DFT results

CH₃O* → HCHO* + H* on the Al-terminated Ni₂Al₃(101̄1) surface / rev-vdW-DF2 (remark: the saddle is mainly another motion than the bond's breaking) / C-H distance in the transition state (breaking bond): 2.89 Å / magnitude of the transition state's imaginary frequency (rigid slab): 79 cm-1 / net Bader charge on the adsorbate in the transition state: -1.24 e / zero-point correction to the forward barrier: -0.19 eV